First-principles data

A technetium-for-gallium substitution in gallium mononitride (GaN) (in the q = 0 charge state) was studied in r2SCAN (remark: such values missed their lab check, which had only other elements), where its Ga 2p ΔBE (initial state, defective minus perfect crystal, 3-atom average at 3.1 Å from the defect center) equals 0.00 eV, its Ga 2p ΔBE (initial state, defective minus perfect crystal, 6-atom average at 3.2 Å from the defect center) equals 0.01 eV, its Ga 2p ΔBE (initial state, defective minus perfect crystal, 3-atom average at 3.3 Å from the defect center) equals -0.08 eV and its Ga 2p initial-state CLS (binding-energy scale, perfect-crystal reference) of one atom at a distance of 5.0 Å from the defect centre equals 0.09 eV.